formula; space group; system; functional; result
hexagonal GaSc3; P63/mmc, hexagonal; (0001) face, t_film = 9.8 Å; vdW-DF; WF 3.09 eV
tetragonal AlBiLa6; P4/mmm, tetragonal; -; HSE06 hybrid DFT; density of electronic states g(E) within roughly 0.4 eV on either side of the Fermi level 1.007 states/eV per atom